1. tetragonal Al2 Bi1 La1 O6 (space group #107): OFR2 (remark: doubtful: the cell and its end members may not have kept one structure) mixing enthalpy with respect to P4mm BiAlO3 and P4mm LaAlO3 7.951 meV/atom